Computed values

Pd6Cu2Ag in No. 69; r2SCAN meta-GGA; N_4d(EF) of Pd in states/(eV·Pd atom): 0.98; N_3d(EF) of Cu in states/(eV·Cu atom): 0.29; N_4d(EF) of Ag in states/(eV·Ag atom): 0.19
Ti5Ge2Sb in I4/mcm; r2SCAN meta-GGA; N_3d(EF) of Ti in states/(eV·Ti atom): 1.31; N_4s(EF) of Ge in states/(eV·Ge atom): 0.009; N_4p(EF) of Ge in states/(eV·Ge atom): 0.13; N_5s(EF) of Sb in states/(eV·Sb atom): 0.014; N_5p(EF) of Sb in states/(eV·Sb atom): 0.067
Y3Ni6Ga2 in Im-3m; r2SCAN meta-GGA; N_4d(EF) of Y in states/(eV·Y atom): 0.71; N_3d(EF) of Ni in states/(eV·Ni atom): 0.44; N_4s(EF) of Ga in states/(eV·Ga atom): 0.034; N_4p(EF) of Ga in states/(eV·Ga atom): 0.64
Mg2Al3B10 in P6/mmm; r2SCAN meta-GGA; N_3p(EF) of Al in states/(eV·Al atom): 0.042; N_2p(EF) of B in states/(eV·B atom): 0.097
Y2ScPt4Ga3 in No. 115; r2SCAN meta-GGA; N_4d(EF) of Y in states/(eV·Y atom): 0.89; N_3d(EF) of Sc in states/(eV·Sc atom): 0.80; N_5d(EF) of Pt in states/(eV·Pt atom): 0.20; N_4s(EF) of Ga in states/(eV·Ga atom): 0.037; N_4p(EF) of Ga in states/(eV·Ga atom): 0.47
NpRh3Zn2 in P-3m1; r2SCAN meta-GGA; N_6d(EF) of Np in states/(eV·Np atom): 0.24; N_5f(EF) of Np in states/(eV·Np atom): 1.14; N_4d(EF) of Rh in states/(eV·Rh atom): 0.34; N_3d(EF) of Zn in states/(eV·Zn atom): 0.007
La2MnFeSi4 in Amm2; r2SCAN meta-GGA; N_5d(EF) of La in states/(eV·La atom): 0.33; N_4f(EF) of La in states/(eV·La atom): 0.084; N_3d(EF) of Mn in states/(eV·Mn atom): 0.66; N_3d(EF) of Fe in states/(eV·Fe atom): 0.85; N_3p(EF) of Si in states/(eV·Si atom): 0.14
HgIn4Te3 in No. 31; r²SCAN+rVV10; N_5d(EF) of Hg in states/(eV·Hg atom): 0.001; N_5s(EF) of In in states/(eV·In atom): 0.003; N_5p(EF) of In in states/(eV·In atom): 0.003; N_5s(EF) of Te in states/(eV·Te atom): 0.00; N_5p(EF) of Te in states/(eV·Te atom): 0.006
Ba2PdP in No. 11; r²SCAN+rVV10; N_5d(EF) of Ba in states/(eV·Ba atom): 0.75; N_4d(EF) of Pd in states/(eV·Pd atom): 0.19; N_3p(EF) of P in states/(eV·P atom): 0.36
Sc5Te in No. 123; r2SCAN meta-GGA; N_3d(EF) of Sc in states/(eV·Sc atom): 0.95; N_5s(EF) of Te in states/(eV·Te atom): 0.006; N_5p(EF) of Te in states/(eV·Te atom): 0.045
Ag6Te2Se in C2/c; r²SCAN+rVV10; N_4d(EF) of Ag in states/(eV·Ag atom): 0.004; N_5s(EF) of Te in states/(eV·Te atom): 0.001; N_5p(EF) of Te in states/(eV·Te atom): 0.041; N_4p(EF) of Se in states/(eV·Se atom): 0.017
TmZn2 in No. 74; r2SCAN meta-GGA; N_5d(EF) of Tm in states/(eV·Tm atom): 0.91; N_3d(EF) of Zn in states/(eV·Zn atom): 0.012